orthorhombic ordered Cd0.25Mg0.75Te (space group Pmm2, orthorhombic) was studied in mBJ, where its hole effective mass m_h* harmonically averaged over directions equals 0.573 mₑ and its median optical transition energy E_med equals 5.545 eV.
monoclinic hexaiodobenzene (C6I6) (space group P21/c, monoclinic) was studied in HSE06+D3 (remark: doubtful), where its hole effective mass m_h* harmonically averaged over directions equals 2.578 mₑ.
Within DFT-PBEsol, pavonite (AgBi3S5) (+3% biaxial strain in (100), no Poisson relaxation) (remark: doubtful) is found to have a hole effective mass m_h* harmonically averaged over directions of 0.684 mₑ.
Within optPBE-vdW, monoclinic C6H9AlF3NO (space group P21/c, monoclinic) (remark: doubtful) is found to have a hole effective mass m_h* harmonically averaged over directions of 4.152 mₑ.
trigonal Ga3Al4BN8 (space group P3m1, trigonal) was studied in DFT-r2SCAN, where its hole effective mass m_h* harmonically averaged over directions equals 0.719 mₑ.
Within DFT (LDA), SbSe2 (space group C2/m) (-2% biaxial strain in the (001) plane) is found to have a hole effective mass m_h* harmonically averaged over directions of 0.283 mₑ.
rhombohedral Pb2CaB6O12 (space group R-3, rhombohedral) was studied in mBEEF, where its hole effective mass m_h* harmonically averaged over directions equals 1.704 mₑ and its median optical transition energy E_med equals 9.309 eV.
Within DFT-PBEsol, tetragonal Ba2OTe (space group P4/nmm, tetragonal) (biaxially strained by -1% in the (001) plane) is found to have a hole effective mass m_h* harmonically averaged over directions of 0.495 mₑ, a median optical transition energy E_med of 5.183 eV, an energy relative to the unstrained structure of 2.184 meV atom⁻¹ and a ⟨σ_∥⟩ (tension positive) of -1.088 GPa.
monoclinic ordered In0.4Ga0.6P (space group Cm, monoclinic) was studied in DFT-r2SCAN, where its hole effective mass m_h* harmonically averaged over directions equals 0.224 mₑ.
Within DFT-r2SCAN, scheelite lutetium niobate (space group I41/a, tetragonal) (biaxially strained by +0.8% in the (001) plane) is found to have a hole effective mass m_h* harmonically averaged over directions of 2.088 mₑ, an energy relative to the unstrained structure of 1.349 meV atom⁻¹ and a ⟨σ_∥⟩ (tension positive) of 2.890 GPa.
monoclinic copper indium bromide CuInBr4 (space group C2/m, monoclinic) was studied in PBEsol+D3(BJ) (remark: doubtful), where its hole effective mass m_h* harmonically averaged over directions equals 1.540 mₑ.
C3H5N9 (space group P-1) (at 1.5 GPa) was studied in rVV10 (remark: doubtful), where its hole effective mass m_h* harmonically averaged over directions equals 4.873 mₑ.
Within r2SCAN+D3(BJ), triclinic C2INO (space group P-1, triclinic) is found to have a hole effective mass m_h* harmonically averaged over directions of 1.748 mₑ.
monoclinic PbHg2S2Se (space group C2, monoclinic) (using the CdHg2S2Se cell parameters) was studied in rev-vdW-DF2, where its hole effective mass m_h* harmonically averaged over directions equals 0.419 mₑ.
Ba3CaHf2S8 (space group P-3m1) was studied in TPSS, where its hole effective mass m_h* harmonically averaged over directions equals 0.909 mₑ.
Within DFT-PBEsol, calcite-type indium borate (under uniaxial strain of +2% in the [1-100] direction) is found to have a hole effective mass m_h* harmonically averaged over directions of 1.473 mₑ, an energy relative to the unstrained structure of 2.661 meV atom⁻¹ and a longitudinal stress in uniaxial tension (+) or compression (−) of 4.298 GPa.
Within WC, orthorhombic barium scandium niobium oxide Ba2ScNbO6 (space group Amm2, orthorhombic) (biaxially strained by -4.5% in the (010) plane) is found to have a hole effective mass m_h* harmonically averaged over directions of 0.801 mₑ.
Hf2PdS6 (space group P-1) was studied in MS-B86bl (remark: doubtful), where its hole effective mass m_h* harmonically averaged over directions equals 1.095 mₑ.
monoclinic CaSnAs2O8 (space group C2/m, monoclinic) was studied in DFT-r2SCAN (remark: doubtful), where its hole effective mass m_h* harmonically averaged over directions equals 2.124 mₑ.
Within DFT-r2SCAN, orthorhombic Al3BN4 (space group Imm2, orthorhombic) (remark: doubtful) is found to have a hole effective mass m_h* harmonically averaged over directions of 1.003 mₑ.
Within PBEsol+U+SOC, Li6UO6 (space group R-3m) is found to have a hole effective mass m_h* harmonically averaged over directions of 2.459 mₑ.
orthorhombic ordered ZnS0.25Se0.75 (space group Amm2, orthorhombic) (under uniaxial strain of -0.5% in the [010] direction) was studied in LMBJ, where its hole effective mass m_h* harmonically averaged over directions equals 0.432 mₑ.
monoclinic lithium orthovanadate (Li3VO4) (space group P2/c, monoclinic) was studied in DFT-r2SCAN, where its hole effective mass m_h* harmonically averaged over directions equals 1.420 mₑ.
Within SCAN+rVV10, Mg2PbZnS4 (space group P3m1) (on the lattice of Mg2HgZnS4) (remark: doubtful) is found to have a hole effective mass m_h* harmonically averaged over directions of 1.308 mₑ.
Within GFN1-xTB (tight binding), r-BN (space group R3m) (+1.5% shear strain between [1-100] and [11-20]) (remark: doubtful) is found to have a hole effective mass m_h* harmonically averaged over directions of 1.290 mₑ.
monoclinic Sc2GeO5 (space group C2/c, monoclinic) (under uniaxial strain of -1% in the [010] direction) was studied in DFT-r2SCAN (remark: doubtful), where its hole effective mass m_h* harmonically averaged over directions equals 2.874 mₑ.
trigonal Hf2CN4 (space group P-3m1, trigonal) was studied in DFT-r2SCAN, where its hole effective mass m_h* harmonically averaged over directions equals 1.382 mₑ.
monoclinic C14H24Sn2 (space group C2/m, monoclinic) (using the C14H24Ge2 cell parameters) was studied in r2SCAN+rVV10+SOC (remark: doubtful), where its hole effective mass m_h* harmonically averaged over directions equals 2.389 mₑ.
Within r2SCAN+rVV10, rhombohedral calcium lead bromide CaPb2Br6 (space group R-3m, rhombohedral) (remark: doubtful) is found to have a hole effective mass m_h* harmonically averaged over directions of 1.205 mₑ.
Within optPBE-vdW, orthorhombic InAl2B2Sb4As (space group Imm2, orthorhombic) is found to have a hole effective mass m_h* harmonically averaged over directions of 0.140 mₑ.
Within BLYP+D3(BJ), monoclinic C6H6BFO2 (space group P21/c, monoclinic) (remark: doubtful) is found to have a hole effective mass m_h* harmonically averaged over directions of 4.378 mₑ.
AlB6Sb7 (space group R3) was studied in DFT-PBEsol, where its hole effective mass m_h* harmonically averaged over directions equals 0.198 mₑ.